First-principles data

| formula | case | theory | remark | activation energy of the reaction from the adsorbed state, from the local Arrhenius slope at 250 °C [eV] | log10 of the frequency factor for reaction of the adsorbed molecule in s⁻¹ at 250 °C | log10 of the surface reaction rate constant relative to the adsorbed state, k in s⁻¹, T = 250 °C | log10 of the rate constant of the reverse reaction in s⁻¹ at 250 °C | base-10 logarithm of the per-site forward rate in s⁻¹ at 250 °C, assuming no reverse reaction |
|---|---|---|---|---|---|---|---|---|
| model SiOCH: methylated a-SiO2, 2.8 Si-CH3 nm⁻², 1.4 OH nm⁻² | reaction O-H* + Ru(EtCp)(dmpd) → O-Ru(EtCp)* + Hdmpd (Ru(EtCp)(dmpd) = (2,4-dimethylpentadienyl)(ethylcyclopentadienyl)ruthenium), 1.45 nm² supercell, gas pressure 10 Pa | transition-state theory on r2SCAN+rVV10 | this method missed its lab check on sticking probabilities; one patch of a glass that a learned potential made; the saddle may be that of another motion; the slab may have a lower form | 1.35 | 13.0 | 0.0 | 3.8 | -6.0 |